{"compound": "an extra La atom in amorphous Y2Si2O7", "system": "charge +3, mean over cells", "method": "HSE06 on r2SCAN geometries", "remark": "not checked against measurements; a learned potential made the glass; a lower path may be missing", "energy barrier to migrate 10 Å from the most stable site [eV]": 3.95}
{"compound": "monoclinic Al3 N4 Y1", "space_group": "Cm", "system": "point defect Sc_Al, ordered-alloy cell, site 2a, N coordination number 4, mean distance to these N atoms 1.95 Å, with elemental reference states as the atomic chemical potentials", "method": "HSE06", "remark": "a hybrid suits this metal reservoir poorly; not checked against measurements", "defect formation energy with E_F halfway between the VBM and CBM [eV]": -1.05, "lowest-formation-energy charge state at midgap [e]": 0.00, "E_form at the VBM (q = 0) [eV]": -1.05}
{"compound": "gaseous BF2(NH3)", "system": "name: amminedifluoroboron", "method": "binary-encounter-Bethe (BEB) theory on Hartree-Fock orbitals with an ωB97M-V threshold", "remark": "this method missed its lab check", "maximum total electron-impact ionization cross section [Å²]": 6.57}
{"compound": "interstitial O near the interface of amorphous HfO2 on amorphous Al2O3", "system": "0.3 Å into the amorphous Al2O3 from interface 2, bonded to 2 Al + 1 Hf at charge 0, bonded to 2 Al + 1 Hf at charge -2, Fermi level at the VBM of amorphous HfO2, against O2 molecules", "method": "HSE06", "remark": "one site in one model; not checked against measurements", "formation energy (q = 0) [eV]": 0.35, "formation energy (q = -1) [eV]": 2.89}
{"compound": "wurtzite aluminum nitride", "space_group": "P6₃mc", "system": "nearest-neighbor Hf_Al–Mg_Al pair, charge +1, spin 1/2, about Cs symmetry, nucleus: Mg with 4 N at 1.99 to 2.18 Å, part of the defect, 2.18 Å from the atom with the most spin", "method": "DD-PBE0 on HSE06 geometries", "remark": "the isotropic part lacks core polarization", "isotropic HFCC of magnesium-25 [MHz]": 7.78, "anisotropic ²⁵Mg hyperfine coupling constant b (A∥ = a + 2b) [MHz]": -2.20}
{"compound": "the aqueous conversion of [As(C3H3O4)2(OH)4]⁻ (octahedral, singlet, ligand bound by 2 carboxyl O, protonated at carboxyl O ×2) to [As(C3H2O4)2(OH)2]⁻ (octahedral, singlet, ligand bound by 4 carboxyl O)", "system": "balanced by liquid water; ligand, in any protonation state: malonate", "method": "r2SCAN-D4/SMD//B3LYP-D4 with no outer waters", "remark": "not checked against measurements", "ΔG°(25 °C) [kJ/mol]": -19.4}
{"compound": "trifluoroacetylacetone (enol) adsorbed on Si(111), with one H on each top Si atom", "system": "non-dissociative adsorption, θ = 0.87 nm⁻²", "method": "rev-vdW-DF2//r2SCAN+rVV10", "remark": "not checked against measurements; at best metastable, as a reacted form is lower in r2SCAN+rVV10", "energy of adsorption, negative when adsorption is favorable [eV]": -0.36}
{"compound": "reaction Ru(C6H6)(tmm)* → Ru(tmm)* + C6H6* on Ru(0001) precovered with 10.1 H per nm²", "system": "1.59 nm² cell, tmm: trimethylenemethane", "method": "r2SCAN+rVV10//rev-vdW-DF2", "remark": "the same calculation in rev-vdW-DF2 missed its lab check on clean surfaces' barriers; the search may have missed a lower arrangement of the layer; the clean surface's value is doubtful; DFT didn't follow the whole path", "transition-state energy relative to that on the clean surface, both referenced to the gas phase [eV]": 0.12}
{"compound": "Si-N cleavage reaction in silicon nitride wet etching by aqueous OH⁻ (model cluster SiF₃-N(SiH₃)₂)", "system": "extra explicit waters: 6, etchant: 1 M, mechanism: associative", "method": "PBE0-D3(BJ)/SMD//B3LYP-D4", "remark": "this method missed its lab check", "free energy of the pre-reaction complex with respect to the isolated reactants at 25 °C [kJ/mol]": 33.9, "ΔG for forming the first intermediate, an adduct, from the separate reactants at 25 °C [kJ/mol]": -70.5, "second-intermediate free energy referenced to the free reactants (adduct, 25 °C) [kJ/mol]": -25.8, "TS3 Gibbs energy vs. free reactants (3 H transfers, 25 °C) [kJ/mol]": 3.0, "Gibbs free energy change for forming the third intermediate (adduct) from the isolated reactants at 25 °C [kJ/mol]": -48.0, "G(product complex) − G(separated reactants) at 25 °C [kJ/mol]": -89.1}
{"compound": "near-interface V_Si at SiO₂/relaxed Si₀.₇₅Ge₀.₂₅(001)", "system": "Si₀.₇₅Ge₀.₂₅ side of interface 1, d = 3.8 Å, NN = 1 Ge + 3 Si", "method": "r2SCAN", "remark": "one site in one model; includes a wider rearrangement of the stack; the carrier is trapped on other atoms nearby; its rebonding leaves an atom further out short of a bond; the defect moves or rebonds away from this site; not converged with the cell's size; the same calculation in HSE06 missed its lab check", "effective Hubbard correlation energy U of the defect at charge -1 [eV]": 0.00}
{"compound": "OH-covered monoclinic HfO₂(1̄11) (2.3 terminal OH nm⁻², 2.3 bridging OH nm⁻²)", "system": "band of the Hf-O stretch of O bonded to Hf and Si (mixed with the skeletal bend at Si bonded to two C, N and O; one mode per cell) at the reacting site after the step O-H* + SiMe2(NMe2)2 → O-SiMe2(NMe2)* + HNMe2, 1.3 nm² supercell", "method": "PBEsol", "remark": "not checked against measurements; the product may have lower forms; less sure, as it couples to atoms that were held; rough, from few k-points", "IR band intensity per simulation cell (sum over both field directions parallel to the surface) [km/mol]": 11}
{"compound": "inward diffusion of H at the Mo(111) surface", "system": "1.9 H atoms/nm², from its most stable site up to 2.15 Å deep to that 2.15 to 4.3 Å deep", "method": "RPBE on rescaled rev-vdW-DF2 geometries", "remark": "the same calculation in rev-vdW-DF2 missed its lab check", "energy barrier for the entire pathway, neglecting zero-point vibrational energy [eV]": 0.22}
{"compound": "CuAu-I GaAlAs₂", "system": "point defect Nb_Ga, alloy with ordered site occupancies", "method": "DD-RSH-CAM", "remark": "less sure for a partly filled d or f shell", "(0/+) level relative to the valence band maximum [eV]": 0.50, "(0/+) level's depth below the conduction band minimum [eV]": 1.51}
{"compound": "Ca-Ti co-doped wurtzite AlN with 16.7% Ca and 16.7% Ti on the cation sites", "system": "(0001) thin film, 0% epitaxial strain, one Al₃₂Ca₈Ti₈N₄₈ SQS supercell, lowest unconstrained path found for ferroelectric switching of 48 f.u.", "method": "HSE06 on r2SCAN+rVV10 geometries", "calculated bandgap energy (at the transition state) [eV]": 2.74}
{"compound": "the aqueous cleavage of the Hf-N bond of Hf(OH)3-NHHf(OH)3 (a cluster model of the oxidised surface of a nitride of Hf) by H3PO4", "system": "3 further explicit waters, etchant at 1 mol/L, a path on which the metal first binds the new group", "method": "ωB97M-V/C-PCM//B3LYP-D4", "remark": "this method missed its lab check; no saddle was found, so a constrained structure stands in for it; includes the metal's uptake of water; the metal may hold too few waters; forms with a further bridge, which can be much lower, were left out", "Gibbs free energy change from the isolated reactants to transition state 3 (hafnium–nitrogen bond scission) at 25 °C [kJ/mol]": -195.3}
{"compound": "HCOOH* → CHOH* + O* on EtCp-precovered Rh(111) (1.9 EtCp/nm²)", "system": "1.57 nm² surface supercell", "method": "harmonic transition-state theory on RPBE//rev-vdW-DF2", "remark": "the reactant is unbound in this method, so this means little", "log₁₀ of the forward rate constant k_f (s⁻¹) at 200 °C": 4.7, "log₁₀ of the forward rate constant k_f (s⁻¹) at 300 °C": 6.1, "log₁₀ of the forward rate constant k_f (s⁻¹) at 400 °C": 7.0}
{"compound": "N substituting for O together with added H near the amorphous SiO₂/amorphous InGaZnO₄ interface (structural model 2)", "system": "1.5 angstroms inside the InGaZnO₄ (amorphous) from interface 1", "method": "HISS", "remark": "one site in one model; shallow levels aren't counted; the passivant doesn't stay bonded at the defect; a nearby site is lower; a lower state of another sort isn't counted; includes a wider rearrangement of the stack; a more oxidized form may be more stable; its depth differs with its charge", "thermodynamically stable charge state with E_F at the valence band maximum of amorphous InGaZnO₄ [e]": 6}
{"compound": "MoS₂ 6-layer stack, stacking order AbA CaC AbA CaC AbA BcB (bottom to top)", "system": "bottom-up stacking notation, uppercase anions", "method": "LDA", "remark": "not checked against measurements", "site-averaged electrostatic potential difference φ_2 − φ_1 (layers indexed bottom to top) [mV]": 95.0, "site-averaged electrostatic potential difference φ_3 − φ_2 (layers indexed bottom to top) [mV]": -79.2, "site-averaged electrostatic potential difference φ_4 − φ_3 (layers indexed bottom to top) [mV]": 79.0, "site-averaged electrostatic potential difference φ_5 − φ_4 (layers indexed bottom to top) [mV]": -81.4, "site-averaged electrostatic potential difference φ_6 − φ_5 (layers indexed bottom to top) [mV]": -96.6}
{"compound": "a single Cu adatom at a B step (with a triangular microfacet) of Zn(0001)", "method": "PBEsol", "step-foot site energy referenced to the terrace [eV]": -1.106}
{"compound": "monoclinic ZrO2", "space_group": "P21/c", "system": "interstitial N, net spin 1 μB at charge 0 and 0 μB at charge -1, in a metastable form at charge 0", "method": "r2SCAN", "remark": "one charge is never the lowest (negative U); such values missed their lab check", "E(q = 0, R_eq of q = -1) − E(q = 0, R_eq of q = 0) [eV]": 1.31, "Huang–Rhys factor in charge state 0, starting from the geometry of charge state -1": 39, "1D effective phonon energy ħΩ, charge 0, 0/-1 CCD [meV]": 29, "E(q = -1, R_eq of q = 0) − E(q = -1, R_eq of q = -1) [eV]": 1.39, "Huang–Rhys factor in charge state -1, starting from the geometry of charge state 0": 34, "1D effective phonon energy ħΩ, charge -1, 0/-1 CCD [meV]": 37}
{"compound": "nitrided SiO₂/4H-SiC (polar faces)", "system": "C atom (bonded to 2 H at 1.08 to 1.10 Å and 2 Si at 1.94 to 1.98 Å; bonded to the added H; 0.7 Å into the amorphous SiO2 from the interface at the Si face (0001) of 4H-SiC) at interstitial H (charge 0; spin moment 1 μB; 1.1 Å into the amorphous SiO2 from the interface at the Si face (0001) of 4H-SiC) in a stack", "method": "PBEsol ΔSCF on HSE06 geometries", "remark": "atoms' shifts narrowly missed their lab check; one small model of the interface; includes this model's interface dipole", "initial-state contribution to the C 1s core-level shift relative to the mean line position inside defect-free 4H-SiC [eV]": -0.28, "final-state contribution to the C 1s core-level shift relative to the mean line inside defect-free 4H-SiC [eV]": 0.31}
{"compound": "amorphous In-Ga-Zn oxide (In:Ga:Zn = 1:3:2)", "system": "Ga atom (with a share of the trapped electrons; neighbours O at 1.87, 1.94 and 1.98 Å; nearest metal In at 2.69 Å; 2.42 Å from the defect) at interstitial H (charge -1; as a hydroxyl; nearest metals Ga at 2.4 Å, Ga at 2.7 Å, Ga at 2.7 Å, Zn at 2.7 Å and Zn at 2.7 Å)", "method": "r2SCAN ΔSCF", "remark": "not checked against measurements; a learned potential made the glass; metals trap two of the electrons, and in HSE06 such forms are almost never as stable as charge +1; includes a lasting rearrangement of the glass; without the cell's charged background, about 0.2 eV higher per unit of positive charge", "Ga 2p BE shift vs. mean Ga BE of the defect-free film [eV]": -0.09}
{"compound": "rock salt AlN with Si on 2.08% of the cation sites and C on 2.08% of the anion sites", "system": "stress-free, one quasi-random Al47SiCN47 cell", "method": "LDA", "remark": "the same calculation in r2SCAN+rVV10 missed its lab check", "total energy relative to the wurtzite structure [meV per formula unit]": 218.6}
{"compound": "the reaction H2O* → OH* + H* on Ir(211) precovered with 1.6 (EtCp) per nm²", "system": "1.82 nm² cell", "method": "harmonic transition-state theory on RPBE//rev-vdW-DF2", "remark": "any barrier to entering the layer is left out", "log10(reaction probability per collision from the gas) at 300 °C, site blocking by the layer ignored": -4.6}